First-principles data

## 3C-Ag (100)/cubic SrZrO3 (100)
r2SCAN+rVV10 results
remark: this method failed a lab check: work of separation
work of separation W_sep: 1.08 J/m^2

## P63/mmc Ti2AlN(0001) on R-3 ZnGeO3(0001)
r2SCAN+rVV10 results
remark: this method failed a lab check: work of separation
work of separation W_sep: 2.24 J/m^2